First-principles data

Calculations on CeCuOS in P4/nmm with DFT-r2SCAN yield a net magnetic moment μ of 0.25 Bohr magnetons per atom.
Calculations on the (0001) facet of intermetallic MgNi3 in P6_3/mmc (8.2-Å-thick slab) with DFT (LDA) (remark: doubtful) yield a net magnetic moment μ of 0.31 Bohr magnetons per atom.
With r2SCAN+rVV10, we obtain for the (010) surface of Ca2MnBiO6 in C2/m (11.1 Å film) (remark: not the ground state) a net magnetic moment μ of 0.28 Bohr magnetons per atom.
Calculations on the (10-11) facet of iron antimonide (Fe2Sb3) in R-3c (5.2-Å-thick slab) with AM05 yield a net magnetic moment μ of 0.50 Bohr magnetons per atom.
With DFT-r2SCAN, we obtain for CrFe2Pt9 in P4/mmm a net magnetic moment μ of 1.09 Bohr magnetons per atom.
With DFT-r2SCAN, we obtain for the (100) facet of BaFMnP in P4/nmm (3.9-Å-thick slab) a net magnetic moment μ of 1.00 Bohr magnetons per atom.
With DFT-r2SCAN, we obtain for the (11-20) facet of palladium nickel fluoride (PdNiF6) in R-3 (9.8-Å-thick slab) a net magnetic moment μ of 0.25 Bohr magnetons per atom.
With DFT-r2SCAN, we obtain for intermetallic ZrNiPt7 in Fmm2 a net magnetic moment μ of 0.17 Bohr magnetons per atom.